At the r2SCAN+rVV10 on rescaled PBEsol geometries level, gold as a solute on the (111) face of nickel in Fm3̄m (vicinal (332) face without reconstruction, 11.3 Å terraces separated by close-packed B ledges (triangular microfacets), one ledge-attached Au adatom per 7.3 Å of ledge) shows a magnetic moment of Au of 0.0 μB.